First-principles data

zinc-blende GaP in F-43m, O on P's site next to a vacancy of Ga, charge -1, spin 1/2, about C1 symmetry, nucleus: Ga with 4 P at 2.33 to 2.38 Å, 2.33 Å from the atom with the most spin / r2SCAN on HSE06 geometries / net spin on the atom (in its Voronoi cell): 0.006 electrons
TiBaO$_{3}$ in P4mm, tetragonal, tetragonal perovskite phase, [101] shear on (010), remaining stresses relaxed to zero / HSE06 on r2SCAN geometries (remark: the same calculation in r2SCAN missed its lab check; in r2SCAN the structure is unstable, or nearly so, even before it's strained; the structure may change to another form before the highest stress; the functionals may not fail in the same way; earlier instabilities weren't tested) / ideal shear strength (estimated at r2SCAN's peak strain): 11.8 GPa
a-In-Ga-O (cation ratio In:Ga = 2:1), O atom (bonded to 2 In and 1 Ga; 3.93 Å from the defect) at an O vacancy (charge +2; the missing O was bonded to 2 In and 1 Ga; nearest metals Ga at 2.1 Å, In at 2.3 Å, In at 2.4 Å, In at 3.4 Å and In at 3.6 Å) / r2SCAN (remark: not checked against measurements; a learned potential made the glass; without the cell's charged background, about 0.2 eV higher per unit of positive charge; with the core hole its sign may differ) / initial-state O 1s binding-energy shift (relative to its element's mean in the defect-free film): 0.22 eV / initial-state O 1s binding-energy shift (relative to the same atom without the defect): -0.13 eV
isolated AlN(10-10) slab of 6 cation planes built from the P6_3mc wurtzite phase, 3×2 cell with bare faces: 1 Y substituted for Al, 92 Å² cell, dopants in the central layers / r2SCAN on r2SCAN+rVV10 geometries (remark: not checked against measurements) / solution energy (taking up rock-salt YN and giving off wurtzite AlN): 2.156 eV per Y / magnitude of the change on doping in the vacuum-level step: 0.08 eV
bare molybdenum (110) substrate, band of the W-F stretch of F bonded to W (one mode per cell) at the reacting site before the step WF4* → WF3* + F* (earlier: WF6 dissociates at its bond to F, then the fragment gives F to the face), simulation cell of 1.1 nm² / PBEsol (remark: not checked against measurements) / infrared intensity (per cell, field normal to the surface): 37 km/mol
Rh(100): SiHOC(CH$_{3}$)(CHC(CH$_{3}$)(O))* -> SiOC(CH$_{3}$)(CHC(CH$_{3}$)(O))* + H* / optB88-vdW//rev-vdW-DF2 (remark: not checked against measurements) / reaction energy (each species adsorbed separately): -0.41 eV
a-In-Ga-O (cation ratio In:Ga = 1:5), 13 O atoms (those within 4 Å of the defect) at an O vacancy holding one H (charge +1; as H on metal; the missing O was bonded to 1 In and 2 Ga; nearest metals Ga at 1.9 Å, Ga at 2.1 Å, In at 2.2 Å, Ga at 3.6 Å and Ga at 3.6 Å) / r2SCAN (remark: not checked against measurements; a learned potential made the glass; without the cell's charged background, about 0.2 eV higher per unit of positive charge) / mean initial-state O 1s binding-energy shift (relative to the same atoms without the defect): 0.25 eV
alpha-Al$_{2}$O$_{3}$ in R-3c, rhombohedral, N$_{i}$ defect, total spin moment of 1 μB in the 0 charge state and 0 μB in the -1 charge state, with a metastable structure in the -1 charge state / HSE06 (remark: such energies were too low in their lab check) / vertical emission energy if radiative (electron capture at charge 0): 2.56 eV / vertical photoionization energy (electron release from charge -1): 5.80 eV / vertical emission energy if radiative (hole capture at charge -1): 2.31 eV / vertical photoionization energy (hole release from charge 0): 5.55 eV